Simulation summary

Q: What does r2SCAN give for KCaF3 [Pm-3m]?
A: The magnetic moment is 0.00 μ_B/atom.

Task: estimate the HSE06 result for CsHg2InF6 [I-4].
Answer: calculated energy band gap 3.61 eV